DFT results

ωB97M-V//r2SCAN+rVV10 predicts that the reaction O-H* + MoOF4 → O-MoOF3* + HF on amorphous SiO2 with 4.1 OH per nm² (1.45 nm² cell) (remark: not checked against measurements; one patch of a glass that a learned potential made; the slab has a lower form) has a reaction energy (from the separated reactants to the adsorbed products) of -0.73 eV, a reaction energy (from the separated reactants to the separated products) of -0.55 eV and a desorption energy of the gaseous product of 0.18 eV.

RPBE//r2SCAN+rVV10 predicts that the reaction Cl* + AlMe2* → AlMe2Cl (ligand's removal by a reducing agent's fragment; following AlMe2Cl → AlMe2* + Cl*; the grafted Al is bonded to three Mo of the surface) on Mo(110) clean surface (1.12 nm² supercell) (remark: not checked against measurements) has a reaction energy (to the separated products) of 1.32 eV, a reaction energy (to the adsorbed products, before desorption) of 0.40 eV and a desorption energy of the gaseous product of 0.92 eV.